Computed values

Q: What does r2SCAN give for an O atom (bonded to 3 In at 2.08 to 2.12 Å) in low-density a-InGaZnO<sub>4</sub> model with ρ = 4.75 g·cm⁻³ (quenched structure 7, no defects) (remark: such values missed their lab check; a learned potential made the glass)?
A: The quadrupole coupling C_Q of ¹⁷O is 4.82 MHz and the field-gradient asymmetry η is 0.50.